monoclinic barium silver bismuth telluride BaAgBiTe3 in P2_1/m, free carriers (electrons); r2SCAN with spin–orbit coupling (remark: The undoped crystal's own electrons and holes change the coefficient by 10 μV/K or more up to 10¹⁹ per cm³ at 600 K and up to 10²⁰ at 900 K, and the second set's often at heavier doping and lower temperature too. Those values hang on the gap, and on giving electrons and holes the same relaxation time. r2SCAN usually makes a gap too narrow. HSE06 gives these bands a gap of 0.54 eV); S (300 K, doping 1e+21 cm⁻³): -11 μV/K